Computed values

When BaSrIr<sub>4</sub>CuSb<sub>3</sub> [I2<sub>1</sub>2<sub>1</sub>2<sub>1</sub>, orthorhombic] is calculated with PET-OMat-S (machine-learned potential), the energy of formation is -0.36 eV per atom.
We ran DFT (LDA) on PtNi<sub>3</sub>Cu<sub>2</sub>Al<sub>4</sub> [P3m1, trigonal] (remark: doubtful: it includes the strain energy of another functional's geometry) and found that its energy of formation is -0.42 eV per atom.